First-principles data

[rev-vdW-DF2] subsurface interstitial F under the Si-terminated ZrSi2(021) surface, axes c < a < b, the most weakly bound atom of an adsorbed layer of 9.8 F atoms/nm² (6 per cell), with the others left on the surface, most stable site up to 2.58 Å deep (remark: metastable, as a structure with a displaced host atom lies lower): frozen-host frequency of the lowest-lying of the three vibrational modes of the fluorine atom = 212 cm-1, F vibrational frequency (second highest of three modes, frozen lattice) = 280 cm-1, F vibrational frequency (highest of three modes, frozen lattice) = 501 cm-1
[HSE06] C [#227], substitutional Ga, charge +1, spin 1, about C3v symmetry, nucleus: C with 4 C at 1.53 to 1.54 Å, 3.73 Å from the atom with the most spin, mean of 6 alike (remark: probably depends on the cell's size): smallest-magnitude principal component of the carbon-13 HFC tensor = 0.23 MHz, intermediate-magnitude principal value of the ¹³C hyperfine tensor = 0.35 MHz, ¹³C hyperfine tensor eigenvalue with the largest absolute value = 3.14 MHz, core polarisation term of the ¹³C isotropic HFCC = -0.91 MHz
[HSE06] Zn3MgSe4 [#215], P incorporated on the Zn sublattice, an ordered alloy, with the pure elements as reservoirs (remark: not checked against measurements): defect formation energy ΔH_D,q (q = -1, E_F = E_V) = 6.23 eV
[r2SCAN] Ag substituting for Zr in amorphous Ru50Zr50, mean over sites (remark: a learned potential made the glass): Bader effective charge of Ag, positive for electron loss = -0.43 e, Bader atomic volume of Ag = 19.0 Å3, local magnetic moment of Ag = 0 μB, nearest-neighbour distance from Ag = 2.78 Å
[r2SCAN] amorphous In-Ga-O with In:Ga = 1:1, O atom (neighbours Ga at 1.82 Å (which has 4 O), Ga at 2.05 Å (5 O), In at 2.19 Å (5 O); 2.48 Å from the defect) at an O vacancy with one H 3.3 Å away (charge -1; as H on metal; the missing O was bonded to 1 In and 2 Ga; the metals nearest to the vacant site are In at 1.5 Å, Ga at 1.7 Å, Ga at 2.7 Å, Ga at 3.5 Å and In at 3.7 Å) (remark: such values missed their lab check; a learned potential made the glass; metals trap two of the electrons, and in HSE06 such forms are almost never as stable as charge +1): C_Q(¹⁷O) = 5.76 MHz, asymmetry parameter of the nuclear quadrupole interaction = 0.09
[DD-r2SCAN] cubic Sc2O3 [Ia-3], N on O's site, net spin 2 μB at charge +3 and 1 μB at charge +2 (remark: one charge is never the lowest (negative U); from an extrapolated curve; such barriers missed their lab check, and real ones can be far lower): E_b,p (classical, CC diagram, q = +2 before capture) = 0.01 eV
[HSE06 on r2SCAN geometries] amorphous In-Ga-Zn-O (In:Ga:Zn = 1:3:2), Zn atom (bonded to 5 O; 3.44 Å from the defect) at an O vacancy holding one H (charge -1; as H on metal; the missing O was bonded to 2 Ga and 1 Zn; nearest metals Ga at 1.6 Å, Zn at 1.7 Å, Ga at 1.9 Å, Ga at 2.9 Å and Zn at 3.4 Å) (remark: such values missed their lab check; a learned potential made the glass; it may ionize in a larger cell; metals trap two of the electrons, and in HSE06 such forms are almost never as stable as charge +1): zinc-67 quadrupolar coupling C_Q = -18.7 MHz
[one-shot HSE06 on r2SCAN+rVV10 orbitals and geometries] freestanding (111)-oriented monoclinic HfO2 (P21/c) thin film with a thickness of 6 cation layers, bare, doped with 2 Al for Hf and 1 O vacancy per 49 Å² cell, dopants in the second cation layer (remark: the same calculation in r2SCAN+rVV10 missed its lab check): Al segregation energy with respect to the middle of the slab (negative values favor segregation) = -0.503 eV per Al
[r2SCAN+rVV10] Ge(100)-(2×1) surface made up of H–Ge–Ge–SH dimers with all SH groups on one side of the row, band of the Ge-H stretch of GeH bonded to three Ge (4 modes per cell) at the reacting site after the step S-H* + HfCl4 → S-HfCl3* + HCl, 1.3 nm² cell (remark: not checked against measurements; the product may have lower forms): absolute IR intensity A per cell (E-field perpendicular to the surface) = 24 km/mol
[r2SCAN on r2SCAN+rVV10 geometries] bare, unpassivated (-111) surface of the monoclinic polymorph of HfO2, S atom (in ClOS; bonded to O and Cl, and to O of the surface) of reacted SOCl2 (split into ClOS (on Hf and O) and Cl (on Hf)), coverage 0.76 per nm² (remark: other products may be lower; less sure, as electrons probably drifted into a level that the hole pulls down): S Bader charge (core-hole state, incl. hole charge) = 1.79 e, extra electrons in the adsorbate's Bader volumes with the core hole relative to the ground state (overestimate of charge transfer) = 0.77
[DD-PBE0 on HSE06 geometries] GaN, Fe incorporated on the Ga sublattice next to the N self-interstitial, charge +2, spin 2, about C1 symmetry, nucleus: Fe with 5 N at 1.93 to 2.04 Å, part of the defect and with the most spin (remark: transition-metal guests' couplings missed their lab check; may be spin-contaminated; the orbital term is left out, and may be large): ⁵⁷Fe Fermi contact coupling = -9.81 MHz, anisotropic ⁵⁷Fe hyperfine coupling constant b (A∥ = a + 2b) = 2.38 MHz
[HSE06] ZrHfO4 [#7], W incorporated on the Hf sublattice next to a H interstitial, polar orthorhombic phase, Hf and Zr in alternate (001) planes, charge +1, spin 1, about C1 symmetry, nucleus: O with 1 H at 0.97 Å, 1 W at 2.13 Å, 1 Hf at 2.27 Å and 1 Zr at 2.36 Å, 2.13 Å from the atom with the most spin: ¹⁷O A_iso = 2.90 MHz, ¹⁷O dipolar hyperfine coupling T (A∥ = a_iso + 2T) = 1.24 MHz, ¹⁷O quadrupolar coupling constant C_Q = -5.71 MHz, nuclear quadrupole coupling asymmetry η = 0.44, Voronoi spin population of the atom = 0.045 electrons, s-projected spin magnetization within the atom's PAW sphere = -0.001 electrons